First-principles data

Crystal, Space group, System, Functional, Total spin moment per cell [μ_B], Largest local magnetic moment (spin contribution) [μ_B]
K4H3F, Pm-3m, "neutral missing potassium atom (VK) (next to 2 F and 4 H), 32 atoms per supercell", TASK, 0.999, 0.059